{"formula": "tungstenite (WS2)", "sg": "P63/mmc", "case": "point defect Ge_{W}", "xc": "r²SCAN+rVV10", "Bader charge of the Ge atom in charge state -1 [e]": 1.26, "Bader charge of the Ge atom in charge state -2 [e]": 1.28}
{"formula": "rutile TiO2", "case": "point defect Ge_{Ti}", "xc": "DFT-r2SCAN", "Bader charge of the Ge atom in charge state 0 [e]": 2.59}
{"formula": "clean AlN(10-10)", "case": "neutral Ge atom on Al's site, 1.23 nm² cell", "xc": "r²SCAN+rVV10", "Bader charge of the Ge atom (in the top atomic layer) [e]": 1.46, "Bader charge of the Ge atom (in the second atomic layer) [e]": 2.10, "Bader charge of the Ge atom (in the third atomic layer) [e]": 2.06, "Bader charge of the Ge atom (in the fourth atomic layer) [e]": 2.07, "Bader charge of the Ge atom (in the sixth atomic layer) [e]": 2.08}
{"formula": "WO3", "sg": "P21/c", "case": "point defect Ge_{W}", "xc": "DFT-r2SCAN", "Bader charge of the Ge atom in charge state +3 [e]": 2.58, "Bader charge of the Ge atom in charge state +2 [e]": 2.60, "Bader charge of the Ge atom in charge state -2 [e]": 2.64}
{"formula": "zinc blende ZnSe", "sg": "F-43m", "case": "point defect Ge_{Se}", "xc": "DFT-r2SCAN", "remark": "this charge state isn't settled", "Bader charge of the Ge atom in charge state +1 [e]": -0.07, "Bader charge of the Ge atom in charge state 0 [e]": -0.32}
{"formula": "cadmoselite (CdSe)", "case": "point defect Ge_{Cd}", "xc": "r²SCAN+rVV10", "remark": "this charge state isn't settled", "Bader charge of the Ge atom in charge state +2 [e]": 1.08, "Bader charge of the Ge atom in charge state 0 [e]": 0.76}
{"formula": "Pb2ZrTiO6", "sg": "R3m", "case": "Ge on Ti's site", "xc": "DFT-r2SCAN", "remark": "this charge state isn't settled", "Bader charge of the Ge atom in charge state -2 [e]": 1.41}
{"formula": "C-type dysprosium sesquioxide", "case": "Ge replacing Dy, Wyckoff 8a site, 6-fold coordinated by O, mean neighbour distance 2.28 Å", "xc": "DFT-r2SCAN", "Bader charge of the Ge atom in charge state +1 [e]": 2.43, "Bader charge of the Ge atom in charge state -1 [e]": 1.29}
{"formula": "zeta-Nb2O5", "case": "point defect Ge_{Nb}", "xc": "DFT-r2SCAN", "Bader charge of the Ge atom in charge state +1 [e]": 2.57, "Bader charge of the Ge atom in charge state 0 [e]": 2.60, "Bader charge of the Ge atom in charge state -1 [e]": 2.58}
{"formula": "Si2CN4", "sg": "Aea2", "case": "point defect Ge_{Si}", "xc": "DFT-r2SCAN", "remark": "this charge state isn't settled", "Bader charge of the Ge atom in charge state -2 [e]": 1.20}
{"formula": "orthorhombic YF3", "sg": "Pnma", "case": "point defect Ge_{Y}", "xc": "DFT-r2SCAN", "Bader charge of the Ge atom in charge state +1 [e]": 2.81, "Bader charge of the Ge atom in charge state -1 [e]": 1.60, "Bader charge of the Ge atom in charge state -2 [e]": 0.92, "Bader charge of the Ge atom in charge state -3 [e]": 0.40}
{"formula": "zinc blende InP", "case": "point defect Ge_{In}", "xc": "r²SCAN+rVV10", "Bader charge of the Ge atom in charge state +1 [e]": 0.79}
{"formula": "HfSiO4", "sg": "I41/amd", "case": "point defect Ge_{Hf}", "xc": "DFT-r2SCAN", "Bader charge of the Ge atom in charge state 0 [e]": 2.53, "Bader charge of the Ge atom in charge state -2 [e]": 1.48}
{"formula": "ZnTe", "sg": "F-43m", "case": "point defect Ge_{Te}", "xc": "r²SCAN+rVV10", "Bader charge of the Ge atom in charge state +1 [e]": -0.10, "Bader charge of the Ge atom in charge state -2 [e]": -0.47}
{"formula": "γ-InSe", "case": "point defect Ge_{Se}, on the 3a site with 3 In neighbours at a mean 2.65 Å", "xc": "r²SCAN+rVV10", "Bader charge of the Ge atom in charge state -1 [e]": -0.31, "Bader charge of the Ge atom in charge state -2 [e]": -0.28}
{"formula": "MgAl2O4 spinel", "sg": "Fd-3m", "case": "Ge on Al's site", "xc": "DFT-r2SCAN", "Bader charge of the Ge atom in charge state +1 [e]": 2.54, "Bader charge of the Ge atom in charge state -1 [e]": 1.28}